Simulation summary

Crystal; Case; Theory; Result
transition state 1 of the aqueous Si(NH₂)₂F-NHSiH₃ + H₃PO₄ reaction (Si-N cleavage, silicon nitride cluster model); "6 further explicit waters, etchant at 1 mol/L, associative path; at this point: Si-O forms"; ωB97M-V/SMD//B3LYP-D4; "Si-N WBO (bond to leaving group) 0.83; net atomic charge of the silicon centre from intrinsic atomic orbitals 1.89 e; leaving N atom charge (IAO) -1.20 e; Wiberg index of the developing Si···O bond 0.05"
second intermediate in the aqueous cleavage of the Si-N bond of Si(NH2)3-N(CH3)2 (a cluster model of SiCN) by acid hydrolysis with H3O⁺; "3 further explicit waters, etchant at 1 mol/L, associative path; at this point: adduct"; ωB97M-V/SMD//B3LYP-D4; "Si-N WBO (bond to leaving group) 0.43; net atomic charge of the silicon centre from intrinsic atomic orbitals 1.72 e; leaving N atom charge (IAO) -0.47 e; WBI(Si–O, new bond) 0.71"
second transition structure along the aqueous pathway for H₂SO₄-facilitated Si–N scission by water in silicon nitride modeled as a Si(NHSiH₃)₂(OH)-NHSiH₃ cluster; "3 further explicit waters, etchant at 1 mol/L, its parts already together, associative path; at this point: H transfer"; ωB97M-V/SMD//B3LYP-D4; "Si-N WBO (bond to leaving group) 0.44; net atomic charge of the silicon centre from intrinsic atomic orbitals 1.75 e; leaving N atom charge (IAO) -0.93 e"
the first transition state in the aqueous cleavage of the Si-N bond of Si(NH2)3-NHSiF3 (a cluster model of silicon nitride) by water (helped by H3PO4); "3 further explicit waters, etchant at 1 mol/L, associative path; at this point: Si-O forms"; ωB97M-V/SMD//B3LYP-D4; "Si-N WBO (bond to leaving group) 0.73; net atomic charge of the silicon centre from intrinsic atomic orbitals 1.76 e; leaving N atom charge (IAO) -1.22 e; Wiberg index of the developing Si···O bond 0.13"